Crystal  Space group  System  Method  Remark  Result
Zr8Ga4CN3  P-3m1, no. 164  neutral N-site vacancy (site 1 of 2), supercell size: 48 atoms  DFT-PBEsol  -  near-Fermi-level density of states (DOS, window half-width ≈ 0.4 eV) 0.422 states/eV per atom
Sr2MgRh4As3  C222, no. 21  Au dopant on a Rh site (site 2 of 3), site fraction 1/12  DFT-r2SCAN  -  near-Fermi-level density of states (DOS, window half-width ≈ 0.4 eV) 0.554 states/eV per atom
Mg4YPt2  P4_2/mnm, no. 136  In dopant on a Mg site, site fraction 1/32  HISS  -  near-Fermi-level density of states (DOS, window half-width ≈ 0.4 eV) 0.399 states/eV per atom
Ni3GeSi2  P2_1/m, no. 11  -  r2SCAN+rVV10  -  near-Fermi-level density of states (DOS, window half-width ≈ 0.4 eV) 0.299 states/eV per atom
BaMgPdZn  R3m, no. 160  -  MS1  -  near-Fermi-level density of states (DOS, window half-width ≈ 0.4 eV) 0.539 states/eV per atom
Ta15Ru  Pm-3m  -  DFT-HSE06  -  near-Fermi-level density of states (DOS, window half-width ≈ 0.4 eV) 0.971 states/eV per atom
δ-Cr  -  Ru substitutional (12-fold site), site fraction 1/32  DFT-PBEsol  -  near-Fermi-level density of states (DOS, window half-width ≈ 0.4 eV) 0.881 states/eV per atom
Cu2GeTe3  Cm, no. 8  Re dopant on a Ge site, site fraction 1/5  TM  -  near-Fermi-level density of states (DOS, window half-width ≈ 0.4 eV) 0.254 states/eV per atom
Ti3TaNb2Ru6  P-3m1, no. 164  -  DFT-r2SCAN  -  near-Fermi-level density of states (DOS, window half-width ≈ 0.4 eV) 1.067 states/eV per atom
HfCo4Zn8  C2/m  -  BEEF-vdW  -  near-Fermi-level density of states (DOS, window half-width ≈ 0.4 eV) 0.691 states/eV per atom; spin polarization near the Fermi level -30.16 %; highest spin magnetic moment among all atomic sites 1.118 Bohr magnetons
LaIrSn  P31m, no. 157  -  r2SCAN+SOC  -  near-Fermi-level density of states (DOS, window half-width ≈ 0.4 eV) 0.544 states/eV per atom
Ti3InN  Cmmm, no. 65  As dopant on a N site, site fraction 1/6  vdW-DF2  -  near-Fermi-level density of states (DOS, window half-width ≈ 0.4 eV) 0.747 states/eV per atom
NbPtB  Cmcm  -  r2SCAN+D3(BJ)  -  near-Fermi-level density of states (DOS, window half-width ≈ 0.4 eV) 0.374 states/eV per atom
MgCu8In3  Cm  -  DFT-PBEsol  -  near-Fermi-level density of states (DOS, window half-width ≈ 0.4 eV) 0.350 states/eV per atom
Ni2CuBi4  P2_1/m, no. 11  -  HISS  -  near-Fermi-level density of states (DOS, window half-width ≈ 0.4 eV) 0.270 states/eV per atom
Mn3FeCo2Ni10  Fmmm, no. 69  Ti dopant on a Mn site (site 1 of 2), site fraction 1/6  DFT-PBEsol  -  near-Fermi-level density of states (DOS, window half-width ≈ 0.4 eV) 1.039 states/eV per atom; spin polarization near the Fermi level 0.84 %; net magnetic moment of the simulation cell (spin only) 35 Bohr magnetons; highest spin magnetic moment among all atomic sites 3.044 Bohr magnetons
Sc4As3Se  Pm-3m, no. 221  -  HSEsol  -  near-Fermi-level density of states (DOS, window half-width ≈ 0.4 eV) 0.189 states/eV per atom; modulus of rigidity (Hill average) 67.09 GPa; Hill-averaged Young's modulus 164.2 GPa; single-crystal elastic constant C11 225.8 GPa; single-crystal elastic constant C12 35.65 GPa; single-crystal elastic constant C44 52.97 GPa
ScInMnSe3  Cmcm  Tl substituting for In, 1 in 6  DFT-r2SCAN  not the ground state  near-Fermi-level density of states (DOS, window half-width ≈ 0.4 eV) 0.045 states/eV per atom; spin polarization near the Fermi level -46.39 %; net magnetic moment of the simulation cell (spin only) 30 Bohr magnetons; highest spin magnetic moment among all atomic sites 4.284 Bohr magnetons
VZn3Ga3  R-3m, no. 166  neutral vanadium-site vacancy, supercell size: 28 atoms  r2SCAN+SOC  -  near-Fermi-level density of states (DOS, window half-width ≈ 0.4 eV) 0.349 states/eV per atom
Ni2In3Sn  Pn-3m  -  DFT (LDA)  doubtful  near-Fermi-level density of states (DOS, window half-width ≈ 0.4 eV) 0.487 states/eV per atom
Y5Ni2As  Fmmm  -  DFT (LDA)  -  near-Fermi-level density of states (DOS, window half-width ≈ 0.4 eV) 0.941 states/eV per atom
SrCu3Si2  P6_3/mmc, no. 194  As dopant on a Si site, site fraction 1/12  DFT-PBEsol  -  near-Fermi-level density of states (DOS, window half-width ≈ 0.4 eV) 0.373 states/eV per atom
Ti3NbN4  Pm-3m  Zr substituting for Ti, 1 in 12  mBEEF  -  near-Fermi-level density of states (DOS, window half-width ≈ 0.4 eV) 0.430 states/eV per atom
Hf3Cu4Si2  P-62m, no. 189  -  DFT-HSE06  -  near-Fermi-level density of states (DOS, window half-width ≈ 0.4 eV) 0.244 states/eV per atom
Sb8Se3  C2/m, no. 12  neutral Sb-site vacancy (site 1 of 4), supercell size: 44 atoms  r2SCAN+D3(BJ)  -  near-Fermi-level density of states (DOS, window half-width ≈ 0.4 eV) 0.216 states/eV per atom
Ti6CoGa2  P-62m  -  DFT-PBEsol  -  near-Fermi-level density of states (DOS, window half-width ≈ 0.4 eV) 1.182 states/eV per atom
Zr5Pb3Sb  P6_3/mcm, no. 193  Al dopant on a Pb site, site fraction 1/12  DFT-r2SCAN  -  near-Fermi-level density of states (DOS, window half-width ≈ 0.4 eV) 0.491 states/eV per atom
Si8C5Ge3  Cm  -  DFT-r2SCAN  -  near-Fermi-level density of states (DOS, window half-width ≈ 0.4 eV) 0.109 states/eV per atom
Zr5Te6  P-3m1, no. 164  -  HSE12  -  near-Fermi-level density of states (DOS, window half-width ≈ 0.4 eV) 0.365 states/eV per atom
Sr2PtNSb  P4/mmm, no. 123  neutral N-site vacancy, supercell size: 30 atoms  DFT-HSE06  -  near-Fermi-level density of states (DOS, window half-width ≈ 0.4 eV) 0.269 states/eV per atom
CaNiGe  P4/nmm, no. 129  -  DFT (LDA)  -  near-Fermi-level density of states (DOS, window half-width ≈ 0.4 eV) 0.744 states/eV per atom
Mn2Al5  R-3m  neutral Al vacancy (11-fold site), 28-atom cell  MGGAC  -  near-Fermi-level density of states (DOS, window half-width ≈ 0.4 eV) 0.561 states/eV per atom